Simulation summary

α-Al2O3 (space group R-3c, No. 167), Ca replacing Al adjacent to Si replacing Al, charge +1, spin 1/2, about C1 symmetry, nucleus: Al with 6 O at 1.80 to 2.01 Å, 2.0 Å from the atom with the most spin
functional: DD-PBE0 on HSE06 geometries
aluminum-27 nuclear quadrupole coupling eQV_zz/h: -4.48 MHz
∫(ρ↑ − ρ↓) dV over the atom's Voronoi cell: -0.008 electrons

2H-AlN, Cr replacing Al, charge -2, spin 5/2, about C3v symmetry, nucleus: Al with 4 N at 1.81 to 1.92 Å, 3.09 Å from the atom with the most spin, mean of 6 alike
functional: DD-PBE0 on HSE06 geometries
aluminum-27 nuclear quadrupole coupling eQV_zz/h: -7.31 MHz
∫(ρ↑ − ρ↓) dV over the atom's Voronoi cell: 0.034 electrons